Simulation summary

[rev-vdW-DF2] surface step IrCl(CO)3(ads) → IrCl(CO)2(ads) + CO(ads) on Al/Ir-terminated IrAl(110) with a preadsorbed C2H5 coverage of 3.9 nm⁻², in-plane cell area 1.02 nm²: breaking Ir-C bond distance at the TS = 2.51 Å, rigid-slab imaginary frequency at the first-order saddle point, given as a positive number = 130 cm^-1, net QTAIM charge on the adsorbate in the transition state = -1.22 e, ZPE difference between transition state and initial state = -0.02 eV
[rev-vdW-DF2] IrCl(CO)3* dissociation into IrCl(CO)2* and CO* on Ir(111) with 5.8 preadsorbed CH3 per nm², in-plane cell area 1.03 nm² (remark: the saddle has no imaginary mode on a rigid slab; the layer rearranges into a higher form than its reference, and a lower one may exist): breaking Ir-C bond distance at the TS = 2.67 Å, net QTAIM charge on the adsorbate in the transition state = -0.27 e, ZPE difference between transition state and initial state = -0.02 eV